Simulation summary

crystal & symmetry & case & method & volume [Å³/atom] \\
\hline
Ga3Te3I2Br & P31m & - & r2SCAN+rVV10 & 34.0 \\
hexagonal TbPt₂B & P6₂22, hexagonal & - & GGA-PBE & 16.6 \\
Ac3SiBi2 & C2/m & - & r²SCAN & 37.6 \\
tetragonal Rb₂NiPdF₆ & I4/mmm, tetragonal & - & r2SCAN+U & 15.4 \\
tetragonal Hf₇Ta₄Co₈ & I4/mmm, tetragonal & - & r²SCAN & 16.1 \\
cubic Cs₂MgSn₄ & F4̄3m, cubic & - & r²SCAN & 41.8 \\
trigonal LiTl₂IrF₆ & P3̄m1, trigonal & - & r²SCAN & 15.5 \\
hexagonal La₃HfGe₂As₃ & P6₃/mcm, hexagonal & - & r²SCAN & 24.2 \\
PON & R32 & - & GGA-PBE & 14.8 \\
cubic TcSi₂ & Fm3̄m, cubic & - & r²SCAN & 15.4 \\
monoclinic KYBeF₆ & P2₁/m, monoclinic & - & r²SCAN & 13.1 \\
tetragonal K₂MnCl₄ & I4/mmm, tetragonal & - & r2SCAN+U & 28.1 \\
Lu2BeO4 & Pnma & - & r²SCAN & 12.3 \\
defect chalcopyrite ZnGa2S4 & I-4 & - & r²SCAN & 20.9 \\
orthorhombic Sc₄NiSb₄ & Immm, orthorhombic & - & r²SCAN & 23.4 \\
orthorhombic NbRh₂Zn & Pmmn, orthorhombic & without spin polarization & r²SCAN & 14.6 \\
orthorhombic VSb & Cmcm, orthorhombic & - & GGA-PBEsol & 19.8 \\
Cu2FeSiS4 & Pmn21 & - & r²SCAN & 17.9 \\
B3P3N8 & Pm & - & r²SCAN & 8.3 \\
monoclinic LiGd₂RuO₆ & P2₁/c, monoclinic & - & r²SCAN & 11.5 \\
hexagonal Mo₄SiP₃ & P6̄m2, hexagonal & - & r²SCAN & 14.6 \\
cubic Cd₂NiO₄ & Fd3̄m, cubic & - & r²SCAN & 12.7 \\
rhombohedral Li₂DyErSe₄ & R3̄m, rhombohedral & - & r2SCAN+rVV10 & 22.5 \\
orthorhombic PtUTe & Imm2, orthorhombic & - & GGA-PBE & 23.3 \\